Simulation summary

antimony impurity on the arsenic site at the Al(001)/GaAs(001) interface, arsenic-terminated, 1.56×10¹⁴ per cm²; DFT (r2SCAN) (remark: an idealized interface; this method failed its lab check on Si and Ge); ΔE$_{seg}$ (GaAs bulk → interface) -0.06 eV; Δφ$_{Bn}$, doped minus clean interface 0.00 eV
interstitial sodium at the interface between SiO$_{2}$ and Si(001), in a structural model that includes a dimer, 1.69×10¹⁴ per cm²; DFT (r2SCAN) (remark: energies inside the insulator are largely the cost of charging the slab; an idealized interface; this method failed its lab check); energy of an interstitial in bulk Si relative to the main interface site 2.93 eV; interstitial site energy at the interface, referenced to the main interface site 0.00 eV; energy of an interstitial in bulk SiO$_{2}$ relative to the main interface site 1.48 eV
CsBr (110) [Pm$\bar{3}$m]/GdInO$_{3}$ (10$\bar{1}$0) [P6$_{3}$cm] heterojunction; r²SCAN+rVV10 with HSE06 band edges (remark: 4f levels left out); valence band offset (film relative to the substrate) -0.04 eV; conduction band offset (film relative to the substrate) 1.98 eV
Mn$_{2}$Au (001) [I4/mmm] on Co$_{2}$MnSi (110) [Fm$\bar{3}$m]; r²SCAN+rVV10; work of interfacial separation 3.00 J m-2; shortest nearest-neighbor distance across the interface 2.31 angstrom; contact potential -0.85 eV
V$_{3}$Ge (100) [Pm$\bar{3}$n] on Ag$_{2}$GeS$_{3}$ (100) [Cmc2$_{1}$]; r²SCAN+rVV10; shortest nearest-neighbor distance across the interface 2.28 angstrom; dipole potential step across the interface -1.86 eV
interface of In$_{0.3125}$Al$_{0.6875}$As$_{0.875}$P$_{0.125}$ with Mg$_{0.8125}$Zn$_{0.1875}$Se, coherently strained to (110)-oriented MgS$_{0.5}$Se$_{0.5}$; HSE06 with spin–orbit coupling (remark: this method failed a lab check: barrier for electrons); conduction band offset (second layer relative to the first layer) -0.097 eV
P-4m2 AlInP2(100) [zincblende (110)] on R-3c AlF3(10-14); r²SCAN+rVV10; work of interfacial separation 1.05 J m-2; shortest nearest-neighbor distance across the interface 1.80 angstrom; dipole potential step across the interface -1.49 eV
monolayer HfSe2 on NbN(100); r²SCAN+rVV10 with HSE06 band edges (remark: this method failed a lab check: a barrier's change between two contacts, against spectra); electron Schottky barrier 0.163 eV; hole Schottky barrier 0.973 eV